Computed values

BiSbSe$_2$Te (R3m, #160), 2D sheet, 3-layer stack by PBEsol+D3 (remark: doubtful) -> EA 4.6 eV
Pb$_2$Ga$_2$ZrCa (Amm2, #38) by PET-MAD-S 1.6 (machine-learned potential) -> lowest optical phonon frequency at Γ (imaginary shown as negative) 37.15 cm^-1
TiZr$_2$HfO$_8$ (Amm2, #38) by r2SCAN meta-GGA -> largest normal-mode wavenumber at the simulation cell's Brillouin-zone center 727.3 cm^-1
(100)-oriented Pb$_6$S$_5$Se surface (C2/m, #12), film thickness 12.6 Å by DFT (PBE) -> EA 3.4 eV
(110)-oriented chalcopyrite CdGeAs$_2$ surface (I$\bar{4}$2d, #122), film thickness 8.4 Å by revTPSS -> EA 4.3 eV
GaIn$_2$Te$_3$ (Immm, #71) by DFT (PBE) -> formation energy per atom -0.3 eV per atom
YAl2In2N5 (R3m), neutral N interstitial, 40-atom cell, from the pure elements by DFT-LDA -> formation enthalpy 1.3 eV
(110)-oriented chalcopyrite MgSiAs$_2$ surface (I$\bar{4}$2d, #122), film thickness 10.5 Å by r2SCAN+rVV10 (remark: doubtful: it includes the strain energy of another functional's geometry) -> E$_{surf}$ 0.9 J/m2
(110)-oriented AlN surface (F$\bar{4}$3m, #216), film thickness 4.6 Å by r2SCAN meta-GGA -> EA 3.2 eV; vs lab value: AlN (P63mc): electron affinity 1.9 eV
SiC (Iba2) by DFT (PBE) -> formation energy per atom 0.4 eV per atom; vs lab value: SiC (phase not stated): formation enthalpy -65.3 kJ/mol (298 K)
Mo$_2$WTaSe$_8$ (Pmm2, #25) by r2SCAN+rVV10 (remark: doubtful) -> electronic density of states near the Fermi level (within about 0.4 eV) 0.258 states/eV per atom
(100)-oriented AlCuCo surface (I4mm, #107), film thickness 7.2 Å by DFT (PBE) -> electronic density of states near the Fermi level (within about 0.2 eV) 0.980 states/eV per atom